At the PET-OMat-S (machine-learned potential) level, CrTaC in No. 156 ((11$\bar{2}$0) biaxial strain, ε = +1.5%) shows a volume per atom of 12.2 Å3/atom.
At the r2SCAN+D3(BJ) level, Hf2ZrSnSe8 in P3m1 shows a volume per atom of 25.6 Å3/atom.
At the DFT (PBEsol) level, PtRuZrSc in No. 216 ((001) biaxial strain, ε = -1%) shows a volume per atom of 17.1 Å3/atom.
According to PET-OMat-S (machine-learned potential), NaH$_{3}$N$_{3}$C$_{3}$O$_{3}$Cl in No. 160 ((0001) biaxial strain, ε = -1.5%) has a volume per atom of 14.5 Å3/atom.
At the r2SCAN meta-GGA level, BaHBrCl in No. 6 shows a volume per atom of 27.2 Å3/atom.
At the PET-OMat-S (machine-learned potential) level, Li$_{2}$K$_{2}$SeTe in No. 99 shows a volume per atom of 27.7 Å3/atom.
According to rSCAN, CaSr$_{3}$S$_{2}$O$_{2}$ in No. 123 has a volume per atom of 22.2 Å3/atom.
At the r2SCANh level, NbTa$_{2}$Cs$_{3}$O$_{9}$ in No. 65 shows a volume per atom of 13.8 Å3/atom.